| crystal | symmetry | system | functional | remark | result |
|---|---|---|---|---|---|
| dissociation of adsorbed CF into C and F adatoms on Ru(0001) with 3.9 preadsorbed C atoms per nm² | - | lateral cell area: 1.02 nm² | harmonic transition-state theory on r2SCAN+rVV10//rev-vdW-DF2 | the same calculation in rev-vdW-DF2 missed its lab check on clean surfaces' barriers; the layer rearranges into a higher form than its reference, and a lower one may exist; the search may have missed a lower arrangement of the layer | log10 of the rate constant of the forward reaction in s⁻¹ at 200 °C -1.3; log10 of the rate constant of the forward reaction in s⁻¹ at 300 °C 1.2; log10 of the rate constant of the forward reaction in s⁻¹ at 400 °C 2.9; log10 of the reverse rate constant in s⁻¹ at 300 °C, per site at unit coverages 2.2 |
| amorphous In-Ga oxide (In:Ga = 1:2) | - | 108 O atoms, defect-free, quenched sample 6 | HSE06 on r2SCAN geometries | such values missed their lab check; a learned potential made the glass | site-averaged absolute value of C_Q for ¹⁷O (all O sites) 4.84 MHz; mean absolute ¹⁷O quadrupolar coupling constant C_Q over the 84 sites coordinated by 3 metal atoms 5.32 MHz; mean absolute ¹⁷O quadrupolar coupling constant C_Q over the 22 sites coordinated by 4 metal atoms 2.86 MHz |
| CH2CCH* → CH2C* + CH* on Al/Ru-terminated RuAl(110) | - | - | rev-vdW-DF2 | - | d(C–C) at the saddle point for the bond being cleaved 1.88 Å; TS imaginary mode frequency with a frozen slab (absolute value) 188 cm-1; transition-state net Bader charge of the adsorbate -1.35 e; ZPE correction to the forward barrier -0.07 eV |
| SnF4 (001) | - | reaction Sn* + 4 F* + PEt3(g) → Sn vacancy + SnF4(PEt3)(g) at a top Sn atom (originally bonded to 6 F), A = 1.65 nm² per surface cell | ωB97M-V//r2SCAN+rVV10 | not checked against measurements | ΔE_rxn per atom removed (overall reaction) 2.76 eV |
| amorphous In-Zn oxide (In:Zn = 1:5) | - | O atom (bonded to 4 Zn at 1.91 to 2.09 Å), defect-free, quenched sample 3 | DFT-r2SCAN | such values missed their lab check; a learned potential made the glass | ¹⁷O C_Q 2.67 MHz; asymmetry parameter η of the electric field gradient tensor 0.60 |
| am-HfO2 with a surface OH concentration of 6.7 per nm² | - | C atom (in a molecule with no bond to the surface; bonded to 2 C; one of 2 alike) of intact adsorbed 3-hexyne, coverage = 0.84/nm2 | r2SCAN ΔSCF on r2SCAN+rVV10 geometries | not checked against measurements; one small patch, and a learned potential made the glass | core-level C 1s binding-energy shift (relative to C bonded to 2 C in gaseous hexyne) -0.68 eV; initial-state part of the C 1s shift (relative to C bonded to 2 C in gaseous hexyne) 0.59 eV; final-state (screening) part of the C 1s shift (relative to C bonded to 2 C in gaseous hexyne) -1.27 eV |
| the reaction IrO(cod)* → Ir(cod)* + O* on Ir(100) | - | cod: 1,5-cyclooctadiene | harmonic transition-state theory on optB88-vdW//rev-vdW-DF2 | the same calculation in rev-vdW-DF2 missed its lab check on barriers | log10 of the rate constant of the forward reaction in s⁻¹ at 200 °C 9.5; log10 of the rate constant of the forward reaction in s⁻¹ at 300 °C 10.2; log10 of the rate constant of the forward reaction in s⁻¹ at 400 °C 10.6; log10 of the reverse rate constant in s⁻¹ at 300 °C, per site at unit coverages 5.6 |
| short-circuited Mo(110)/wurtzite Al0.67Sc0.33N(0001)/Mo(110) capacitor | - | 8 cation planes thick, ordered alloy with zigzag chains of the rarer cation, at +1% biaxial strain, bcc Mo strained to fit the film, abrupt single-domain model | r2SCAN+rVV10 | not checked against measurements | out-of-plane polarization Pz of the film's central structure, evaluated at zero field with the nonpolar layered hexagonal phase as the reference 101.8 μC/cm²; electric displacement field (D) at the film midplane 102.7 μC/cm²; relative change in out-of-plane lattice spacing from bulk to film center at the same in-plane lattice 0.4 %; mean cation–anion relative polar displacement along the plane normal in the bulk 0.47 Å |
| tetragonal (P42/nmc) Hf0.5Zr0.5O2:Ba with Ba at a cation-site fraction of 6.25% and compensating V_O at an O-site fraction of 3.12% | - | on a (111) polar-phase template at +2% epitaxial strain, in its own energetically favored orientation, one Hf15Zr15Ba2O62 quasirandom configuration | HSE06 on r2SCAN+rVV10 geometries | not checked against measurements; the polar phase is strongly distorted; the tetragonal cell is distorted, and is tetragonal only on average | highest occupied electronic level measured from that of the polar Pca2_1 film, with energies lined up at the anions -0.04 eV; anion-aligned conduction band edge, with the polar Pca21 film's conduction band edge as zero 0.00 eV |
| 4H-SiC | P63mc | Mg on Si's site next to Si on C's site, on the quasi-cubic site of C and the quasi-cubic site of Si, net spin 2 μB at charge +2 and 1 μB at charge +1, in a metastable form at charge +1 | DFT-HSE06 | one charge is never the lowest (negative U); it has rearranged away from the named sites; such barriers missed their lab check, and real ones can be far lower | Marcus barrier height for electron trapping at the defect with charge +2 0.43 eV; classical barrier to hole trapping by the defect in charge state +1, from configuration-coordinate curves 1.81 eV; Eb (Marcus), hole capture, q = +1 1.89 eV |
| amorphous Si3N4 surface terminated with 4.3 NH2 and 4.3 NH groups per nm² | - | band of the rock of CH3 bonded to Si (the highest in wavenumber of 4 such; 3 modes per cell) at the reacting site after the step N-H* + SiMe3(NMe2) → N-SiMe3* + HNMe2, A_cell = 1.2 nm² | DFT-PBEsol | not checked against measurements; one small patch, and a learned potential made the glass; the product may have lower forms | IIR per cell (E ⊥ surface) 94 km/mol |
| OH/H-terminated Si0.5Ge0.5(100) (OH on dimer Si, H on dimer Ge, on alternate sides of the row) | - | etch step (*GeH)(*Si)2Si(OH) + HF(g) → (*GeH)(*Si)SiF(OH) + *SiH (HF breaking the Si-Si back bond), r(Si–O) 1.66 Å, r(Si–Si) 2.35 and 2.37 Å, r(Si–Ge) 2.47 Å in the initial state, 1.22 nm² cell | HSE06-D3(BJ)//r2SCAN+rVV10 | r2SCAN+rVV10 missed its lab check on barriers; one random arrangement of the alloy | reaction barrier with respect to the adsorbed reactant 1.88 eV; saddle-point energy relative to the separated reactants 1.25 eV; reverse activation barrier, Ea,rev 2.07 eV |